DFT results

intermetallic MnFePtNi (P4mm)
functional: PET-OMat-S (machine-learned potential)
lowest zone-center optical phonon frequency (negative if imaginary): 100.7 cm^-1

indium gallium phosphide (In₅GaP₆) (P31m)
functional: DFT (PBE)
lowest zone-center optical phonon frequency (negative if imaginary): 54.80 cm^-1